Ru₃MoSi₂, (110) thin film, thickness: approx. 8 Å, indexing: ordered cell, substitution: Co for outermost Ru
functional: DFT-PBEsol
mean distance to the closest neighbouring atom: 2.374 angstrom
distance between the outermost atomic planes: 6.188 angstrom
nearest-neighbour distance from a substitution site to the rest of the slab: 2.193 angstrom

cubic NiAl₂O₄ (nickel(II) aluminate) [Fd-3m, cubic], substitutional cobalt on the nickel site, with 12.5% cobalt
functional: DFT-PBEsol
spin polarization near EF: -99.94 %
M_tot per cell: 17 Bohr magnetons
largest local spin magnetic moment μ_spin: 2.484 Bohr magnetons